Calculated properties

## orthorhombic ordered Si$_{0.5}$Sn$_{0.5}$ (Imm2, orthorhombic)
r²SCAN results
bulk modulus: 63 GPa